FeSi4As3P (P1) | DFT-HSE06 | energy of mixing ΔE_mix (reference states: FeSi4P4 and FeSi4As4, both in space group P1) 14.30 meV per atom